With vdW-DF3-opt2, we obtain for Mo₄C₃Si [Pmm2, No. 25] a density of states within about 0.4 eV of the Fermi level of 0.365 states/eV per atom.